AgO2F (space group P21, monoclinic) | r2SCAN+rVV10 | volume 13 Å³/atom